Calculated properties

Formula & Symmetry & Theory & Interband ε_2 at 3 eV & Interband ε_2 at 5 eV \\
\hline
Cs2CaYbP2 & P-4m2 & r²SCAN+rVV10 & 4.7 & 5.4 \\
BaZnAl & #187 & r²SCAN & 6.7 & 5.4 \\